Computed values

r²SCAN run on ThOs2Si2 in I4/mmm, tetragonal, 189Os Mössbauer spectrum finished: Os isomer shift relative to a ¹⁸⁹Ir source = 0.08 mm/s, quadrupole coupling eQV_zz at the Os site = 7.29 mm/s, osmium electric field gradient (Vzz) = 10.2 ×10²¹ V/m², asymmetry parameter of the electric field gradient at Os = 0.00